Crystal	Space group	System	Method	Remark	Result
In2SSe2	Cc	-	PBE0	-	calculated band gap 2.60 eV
AgKN2S6	R3m	-	PET-OMat-S (machine-learned potential)	doubtful: the cell and its end members may not have kept one structure	mixing enthalpy with respect to R3m KNS3 and R3m AgNS3 24.29 meV atom⁻¹
Ge8S3Se4Te	R3m	-	DFT (r2SCAN)	-	unit-cell edge length a 3.890 Å; unit-cell edge length c 85.54 Å; crystallographic density Dx 4.979 g/cm3; average nearest-neighbor distance 2.604 Å
AgNO3	R-3c	-	DFT (PBEsol)	-	lowest optical-branch frequency at the BZ center (negative for an imaginary mode) -1040 1/cm
NiCaGe	P4/nmm	-	DFT (PBEsol)	-	mean density of states in a window of roughly ±0.2 eV centred on EF 0.716 states/eV per atom
Hg3Mg2Zn2Se7	P1	-	DFT (r2SCAN)	-	formation enthalpy -0.76 eV atom⁻¹
Fe2YLaGe2Si4	Amm2	in the unit cell of LaYRu2Ge2Si4	GAM	-	mean density of states in a window of roughly ±0.2 eV centred on EF 0.467 states/eV per atom
Ir3Fe	P2/m	-	DFT (PBEsol)	-	bulk elastic modulus 315 GPa